DFT results

At the GGA-PBE level, As substituting for Se in a sheet of GaSe (5.56% As) shows an EA of 5.44 eV.

According to DFT-LDA, a sheet of Ga2TeSe in Cm (1 layer) (remark: doubtful) has an EA of 4.30 eV.

According to GGA-PBE, the (010) surface plane of orthorhombic Ta2O5 (ditantalum pentoxide) in Cmmm (13.1 Å film) has an EA of 4.67 eV. In experiments on Ta2O5 (phase not stated), the electron affinity is 3.3 eV.

According to AM05, the (010) surface plane of monoclinic ordered Si0.5Sn0.5 in Cm (6.3 Å film, hydrogen-capped) has an EA of 3.23 eV.

At the PBE0@PBE level, a two-dimensional crystal of trigonal MoSSe in P-3m1 (1 layer) (remark: doubtful) shows an EA of 3.72 eV.

At the GGA-PBE level, a two-dimensional crystal of orthorhombic ordered W0.5Mo0.5O3 in Pmn2_1 (1 layer) (remark: doubtful) shows an EA of 7.65 eV.

At the HSE06@PBE level, a two-dimensional crystal of ε-molybdic anhydride (1 layer) shows an EA of 6.33 eV. As measured, MoO3 (Pnma) has an electron affinity of 6.4 eV.

At the DFT-LDA level, the (010) surface plane of orthorhombic Cd2HgSTe2 in Imm2 (8.9 Å film) shows an EA of 4.71 eV.